Relaxed structures from a DFT study of the gas-phase protolysis GeH4 + CH3C(O)OH → GeH3OC(CH3)(O) + H2

They can include metastable forms and fragments. Learned potentials proposed many of the starting structures.

A free molecule (2 C, 1 Ge, 6 H and 2 O atoms, singlet), relaxed in ωB97X-D3(BJ):
11
pbc="F F F"
C -1.206 1.598 0.083
H -1.224 1.923 -0.968
H -2.224 1.578 0.49
H -0.589 2.319 0.64
C -0.585 0.228 0.175
O -1.135 -0.755 0.63
O 0.664 0.179 -0.301
Ge 1.41 -1.491 -0.19
H 2.792 -1.222 -0.798
H 1.504 -1.897 1.28
H 0.592 -2.46 -1.043
